Simulation summary

orthorhombic lithium thiogallate was studied in hybrid DFT (HSE06), where its magnetization M equals 0.00 μB per atom.

Within DFT (r2SCAN), Zn2NF (zinc nitride fluoride) (Pna21) is found to have a mean atomic volume of 16.2 Å³ per atom.

The (201) facet of Ti3VN3 (Cm) was studied in DFT (PBEsol), where its surface energy γ equals 2.14 J m-2.

Al3AsSe3 (R3m) was studied in a fit to the RPA's screening (on r²SCAN's bands), where its inverse screening length μ equals 1.19 Å⁻¹.

Within r²SCAN+D4, Ge6S7 (Cmcm) is found to have a magnetization M of 0.00 μB per atom.

Within DFT (r2SCAN), the (0001) surface of wurtzite GeSi (P63mc) (remark: may be polar) is found to have a surface energy γ of 1.60 J m-2.

Na6Li16CaP8 (Fm-3m) was studied in r²SCAN+rVV10, where its ρ equals 1.88 g/cm3 and its cohesion energy equals 2.76 eV per atom.

The (221) surface of YHf3C4 (Pm-3m) was studied in DFT (r2SCAN), where its surface energy γ equals 2.05 J m-2.